Computed values

Task: estimate the MACE-MPA-0 (machine-learned potential) result for the Ir-Cu-Ag compound IrCu<sub>3</sub>Ag<sub>2</sub> (space group No. 164).
Answer: G<sub>VRH</sub> 47.82 GPa, E<sub>VRH</sub> 127.9 GPa, elastic modulus C<sub>11</sub> 238.5 GPa, elastic modulus C<sub>12</sub> 112.2 GPa, elastic modulus C<sub>13</sub> 73.26 GPa and elastic modulus C<sub>33</sub> 196.8 GPa

Q: What does rigid-ion Morse (force field) give for LiNbO3-type magnesium titanate?
A: The G<sub>VRH</sub> is 103.7 GPa, the E<sub>VRH</sub> is 264.3 GPa, the elastic modulus C<sub>11</sub> is 344.7 GPa, the elastic modulus C<sub>12</sub> is 127.0 GPa, the elastic modulus C<sub>13</sub> is 119.3 GPa and the elastic modulus C<sub>33</sub> is 333.1 GPa.

Task: estimate the HSE06 result for Rb4Pd2SeS3 (space group Cm).
Answer: G<sub>VRH</sub> 16.01 GPa, E<sub>VRH</sub> 41.25 GPa, frequency of the highest optical mode at Γ in the computed cell 318.3 cm⁻¹, excess enthalpy over a mechanical mixture of Immm Rb<sub>2</sub>PdS<sub>2</sub> and Immm Rb<sub>2</sub>PdSe<sub>2</sub> 4.193 meV/atom, VRH Poisson's ratio 0.288 and polycrystalline longitudinal sound velocity 3.490 km/s

Q: What does PBEsol give for indium arsenate (space group No. 65)?
A: The G<sub>VRH</sub> is 75.30 GPa, the E<sub>VRH</sub> is 198.7 GPa, the VRH Poisson's ratio is 0.319, the polycrystalline longitudinal sound velocity is 6.707 km/s, the transverse elastic wave velocity in the polycrystal is 3.457 km/s and the θ<sub>D</sub>^el is 516.0 K.

Task: estimate the PET-OMat-S (machine-learned potential) result for CuSc<sub>4</sub>C<sub>2</sub>S (space group No. 187).
Answer: G<sub>VRH</sub> 48.83 GPa, E<sub>VRH</sub> 125.4 GPa, elastic modulus C<sub>11</sub> 192.4 GPa, elastic modulus C<sub>12</sub> 62.61 GPa, elastic modulus C<sub>13</sub> 57.84 GPa and elastic modulus C<sub>33</sub> 141.4 GPa

Task: estimate the SevenNet-l3i5 (machine-learned potential) result for ordered Ta<sub>0.25</sub>Nb<sub>1.75</sub>Mo (space group No. 139).
Answer: G<sub>VRH</sub> 20.76 GPa, E<sub>VRH</sub> 60.17 GPa, frequency of the highest optical mode at Γ in the computed cell 204.4 cm⁻¹, excess enthalpy over a mechanical mixture of P4/mmm Ta<sub>2</sub>Mo and P4/mmm Nb<sub>2</sub>Mo 4.573 meV/atom, VRH Poisson's ratio 0.449 and polycrystalline longitudinal sound velocity 4.837 km/s

Task: estimate the rigid-ion Morse (force field) result for Mg<sub>3</sub>ZnSn<sub>2</sub>O<sub>8</sub> (magnesium zinc tin oxide) (space group No. 166).
Answer: G<sub>VRH</sub> 49.22 GPa, E<sub>VRH</sub> 133.2 GPa, elastic modulus C<sub>11</sub> 249.6 GPa, elastic modulus C<sub>12</sub> 113.6 GPa, elastic modulus C<sub>13</sub> 87.97 GPa and elastic modulus C<sub>33</sub> 276.2 GPa

Q: What does PET-OMAD-S (machine-learned potential) give for epsilon-zirconium dihydride?
A: The G<sub>VRH</sub> is 22.10 GPa, the E<sub>VRH</sub> is 62.69 GPa, the elastic modulus C<sub>11</sub> is 182.6 GPa, the elastic modulus C<sub>12</sub> is 108.5 GPa, the elastic modulus C<sub>13</sub> is 112.5 GPa and the elastic modulus C<sub>33</sub> is 134.3 GPa.

Q: What does PET-OMAD-S (machine-learned potential) give for TaNbSi<sub>2</sub>C<sub>4</sub> (space group No. 156)?
A: The G<sub>VRH</sub> is 71.77 GPa, the E<sub>VRH</sub> is 192.4 GPa, the elastic modulus C<sub>11</sub> is 335.2 GPa, the elastic modulus C<sub>12</sub> is 111.4 GPa, the elastic modulus C<sub>13</sub> is 139.2 GPa and the elastic modulus C<sub>33</sub> is 366.5 GPa.

Task: estimate the PBEsol result for Mg<sub>2</sub>NF (space group No. 166).
Answer: G<sub>VRH</sub> 32.39 GPa, E<sub>VRH</sub> 87.71 GPa, elastic modulus C<sub>11</sub> 252.3 GPa, elastic modulus C<sub>12</sub> 57.24 GPa and elastic modulus C<sub>13</sub> 36.06 GPa

Q: What does PBEsol give for Rb2KInI2Br2 (space group P2/m)?
A: The G<sub>VRH</sub> is 6.25 GPa, the E<sub>VRH</sub> is 16.35 GPa, the frequency of the highest optical mode at Γ in the computed cell is 130.5 cm⁻¹, the excess enthalpy over a mechanical mixture of P2/m Rb<sub>2</sub>KInBr<sub>4</sub> and P2/m Rb<sub>2</sub>KInI<sub>4</sub> is 12.63 meV/atom, the VRH Poisson's ratio is 0.307 and the polycrystalline longitudinal sound velocity is 2.466 km/s.

Q: What does SevenNet-0 (machine-learned potential) give for LaRh<sub>2</sub>AsP (space group No. 107) (remark: doubtful: it relaxed to a cell whose proportions differ from the given one's by over 8%)?
A: The G<sub>VRH</sub> is 19.95 GPa, the E<sub>VRH</sub> is 56.32 GPa, the elastic modulus C<sub>11</sub> is 165.4 GPa, the elastic modulus C<sub>12</sub> is 93.71 GPa, the elastic modulus C<sub>13</sub> is 92.87 GPa and the elastic modulus C<sub>33</sub> is 103.4 GPa.

Task: estimate the PBEsol result for Ba2IrCu (space group Amm2).
Answer: G<sub>VRH</sub> 12.95 GPa, E<sub>VRH</sub> 34.57 GPa, VRH Poisson's ratio 0.334, polycrystalline longitudinal sound velocity 2.582 km/s, transverse elastic wave velocity in the polycrystal 1.288 km/s and θ<sub>D</sub>^el 141.3 K

Task: estimate the EAM (force field) result for the Mo-Pd compound MoPd<sub>5</sub> (space group No. 65).
Answer: G<sub>VRH</sub> 35.27 GPa, E<sub>VRH</sub> 98.57 GPa, VRH Poisson's ratio 0.398, polycrystalline longitudinal sound velocity 4.268 km/s, transverse elastic wave velocity in the polycrystal 1.760 km/s and θ<sub>D</sub>^el 239.0 K

Q: What does PET-OMat-S (machine-learned potential) give for In<sub>6</sub>PAs<sub>4</sub>Sb (space group No. 156)?
A: The G<sub>VRH</sub> is 22.22 GPa, the E<sub>VRH</sub> is 57.44 GPa, the elastic modulus C<sub>11</sub> is 77.47 GPa, the elastic modulus C<sub>12</sub> is 34.49 GPa, the elastic modulus C<sub>13</sub> is 24.09 GPa and the elastic modulus C<sub>33</sub> is 95.28 GPa.

Task: estimate the PBEsol result for HgIn2Se4 (space group I-4).
Answer: G<sub>VRH</sub> 15.18 GPa, E<sub>VRH</sub> 38.79 GPa, elastic modulus C<sub>11</sub> 39.77 GPa, elastic modulus C<sub>12</sub> 21.83 GPa, elastic modulus C<sub>13</sub> 23.97 GPa and elastic modulus C<sub>33</sub> 42.65 GPa

Task: estimate the PET-OMAD-S (machine-learned potential) result for TiIrGe (titanium iridium germanide) (space group No. 216).
Answer: G<sub>VRH</sub> 25.24 GPa, E<sub>VRH</sub> 72.03 GPa, elastic modulus C<sub>11</sub> 194.7 GPa, elastic modulus C<sub>12</sub> 148.7 GPa, elastic modulus C<sub>44</sub> 26.85 GPa and frequency of the highest optical mode at Γ in the computed cell 266.5 cm⁻¹

Task: estimate the PET-OMAD-S (machine-learned potential) result for Ca<sub>2</sub>NiSbO<sub>6</sub> (space group No. 225).
Answer: G<sub>VRH</sub> 63.24 GPa, E<sub>VRH</sub> 167.9 GPa, elastic modulus C<sub>11</sub> 302.4 GPa, elastic modulus C<sub>12</sub> 92.67 GPa, elastic modulus C<sub>44</sub> 44.52 GPa and frequency of the highest optical mode at Γ in the computed cell 742.7 cm⁻¹

Task: estimate the PET-MAD-S 1.6 (machine-learned potential) result for the Y-Zr-Pd compound YZrPd<sub>2</sub> (space group No. 38).
Answer: G<sub>VRH</sub> 28.32 GPa, E<sub>VRH</sub> 77.76 GPa, VRH Poisson's ratio 0.373, polycrystalline longitudinal sound velocity 4.195 km/s, transverse elastic wave velocity in the polycrystal 1.890 km/s and θ<sub>D</sub>^el 231.6 K

Q: What does MACE-MPA-0 (machine-learned potential) give for CdSc<sub>3</sub>C (cadmium scandium carbide) (space group No. 221)?
A: The G<sub>VRH</sub> is 62.68 GPa, the E<sub>VRH</sub> is 152.9 GPa, the elastic modulus C<sub>11</sub> is 166.9 GPa, the elastic modulus C<sub>12</sub> is 53.08 GPa, the elastic modulus C<sub>44</sub> is 66.85 GPa and the VRH Poisson's ratio is 0.220.

Task: estimate the PBEsol result for Cs<sub>2</sub>K<sub>2</sub>OAt<sub>2</sub> (space group No. 139).
Answer: G<sub>VRH</sub> 4.37 GPa, E<sub>VRH</sub> 11.63 GPa, elastic modulus C<sub>11</sub> 24.12 GPa, elastic modulus C<sub>12</sub> 11.49 GPa and elastic modulus C<sub>13</sub> 3.97 GPa

Q: What does PET-OMat-S (machine-learned potential) give for MgZn2Se3 (space group I-4m2)?
A: The G<sub>VRH</sub> is 22.89 GPa, the E<sub>VRH</sub> is 59.83 GPa, the elastic modulus C<sub>11</sub> is 89.02 GPa, the elastic modulus C<sub>12</sub> is 23.70 GPa, the elastic modulus C<sub>13</sub> is 41.90 GPa and the elastic modulus C<sub>33</sub> is 72.25 GPa.

Task: estimate the SevenNet-0 (machine-learned potential) result for Pt2Zn2Ge (space group P-3m1).
Answer: G<sub>VRH</sub> 23.22 GPa, E<sub>VRH</sub> 65.85 GPa, elastic modulus C<sub>11</sub> 175.3 GPa, elastic modulus C<sub>12</sub> 130.1 GPa, elastic modulus C<sub>13</sub> 117.8 GPa and elastic modulus C<sub>33</sub> 141.7 GPa

Task: estimate the PET-MAD-S 1.6 (machine-learned potential) result for Sr2Ag2SeTeF2 (space group P4mm).
Answer: G<sub>VRH</sub> 24.46 GPa, E<sub>VRH</sub> 63.91 GPa, elastic modulus C<sub>11</sub> 97.75 GPa, elastic modulus C<sub>12</sub> 32.56 GPa, elastic modulus C<sub>13</sub> 43.25 GPa and elastic modulus C<sub>33</sub> 66.18 GPa

Task: estimate the MACE-MPA-0 (machine-learned potential) result for Y2NiGa (space group P4/mmm).
Answer: G<sub>VRH</sub> 34.92 GPa, E<sub>VRH</sub> 89.71 GPa, elastic modulus C<sub>11</sub> 112.6 GPa, elastic modulus C<sub>12</sub> 43.00 GPa, elastic modulus C<sub>13</sub> 52.20 GPa and elastic modulus C<sub>33</sub> 104.8 GPa

Task: estimate the PBEsol result for cadmium cyanamide (space group No. 122).
Answer: G<sub>VRH</sub> 11.89 GPa, E<sub>VRH</sub> 33.11 GPa, elastic modulus C<sub>11</sub> 50.64 GPa, elastic modulus C<sub>12</sub> 37.40 GPa and elastic modulus C<sub>13</sub> 65.18 GPa

Q: What does PBEsol give for MgZnSiO<sub>4</sub> (space group No. 74)?
A: The G<sub>VRH</sub> is 92.84 GPa, the E<sub>VRH</sub> is 237.2 GPa, the VRH Poisson's ratio is 0.278, the polycrystalline longitudinal sound velocity is 8.198 km/s and the transverse elastic wave velocity in the polycrystal is 4.548 km/s.

Q: What does PBEsol give for SrSnBr<sub>6</sub> (strontium tin bromide) (space group No. 225)?
A: The G<sub>VRH</sub> is 5.64 GPa, the E<sub>VRH</sub> is 15.45 GPa, the elastic modulus C<sub>11</sub> is 51.49 GPa, the elastic modulus C<sub>12</sub> is 4.12 GPa and the elastic modulus C<sub>44</sub> is 0.81 GPa.

Task: estimate the PBEsol result for In<sub>5</sub>AlAs<sub>2</sub>Sb<sub>4</sub> (space group No. 156).
Answer: G<sub>VRH</sub> 22.50 GPa, E<sub>VRH</sub> 58.34 GPa, elastic modulus C<sub>11</sub> 81.38 GPa, elastic modulus C<sub>12</sub> 33.52 GPa, elastic modulus C<sub>13</sub> 27.89 GPa and elastic modulus C<sub>33</sub> 88.91 GPa

Q: What does PBEsol give for CdPt3O6 (space group Cmmm)?
A: The G<sub>VRH</sub> is 74.00 GPa, the E<sub>VRH</sub> is 199.5 GPa, the VRH Poisson's ratio is 0.348, the polycrystalline longitudinal sound velocity is 5.306 km/s and the transverse elastic wave velocity in the polycrystal is 2.561 km/s.

Task: estimate the PET-OMAD-S (machine-learned potential) result for Ti<sub>4</sub>GaC<sub>2</sub>As (space group No. 187).
Answer: G<sub>VRH</sub> 95.86 GPa, E<sub>VRH</sub> 236.5 GPa, elastic modulus C<sub>11</sub> 256.8 GPa, elastic modulus C<sub>12</sub> 92.65 GPa, elastic modulus C<sub>13</sub> 94.24 GPa and elastic modulus C<sub>33</sub> 256.9 GPa

Q: What does PBEsol give for CaZnPtGe<sub>2</sub> (calcium zinc platinum germanide) (space group No. 119) (remark: doubtful: the cell is unstable against strain in DFT)?
A: The G<sub>VRH</sub> is 17.12 GPa, the E<sub>VRH</sub> is 48.36 GPa, the elastic modulus C<sub>11</sub> is 138.1 GPa, the elastic modulus C<sub>12</sub> is 44.05 GPa, the elastic modulus C<sub>13</sub> is 78.41 GPa and the elastic modulus C<sub>33</sub> is 167.9 GPa.